Calculations on a ferroelectric o-phase (Pca21) Hf<sub>0.5</sub>Zr<sub>0.5</sub>O<sub>2</sub> (001) layer between two grounded V-terminated VN (111) contacts (8-cation-layer ordered-alloy film, NaCl-type VN coherently strained to it, single domain, atomically abrupt interfaces, cubic fluorite as the polarization reference) with PBEsol with a finer k-mesh on r2SCAN+rVV10 geometries (remark: the same calculation in r2SCAN+rVV10 missed its lab check; includes any change in the interface's bonding) yield a Φ<sub>n</sub>(P away from electrode) − Φ<sub>n</sub>(P toward electrode) of -0.47 eV.